Simulation summary

Task: estimate the N12 result for neutral Hf on the Ni site (HfNi) in Ge2HfNi (#129) (cell size N_atoms = 32).
Answer: density of electronic states g(E) within roughly 0.4 eV on either side of the Fermi level 0.516 states/eV per atom

Task: estimate the r²SCAN+D3(BJ) result for a 2D form of O3Sn2 (#12) (thickness 1 layer).
Answer: average nearest-neighbor distance 2.070 Å, out-of-plane distance between the outermost atoms 4.948 Å, length of lattice vector a 3.219 Å and length of lattice vector b 14.85 Å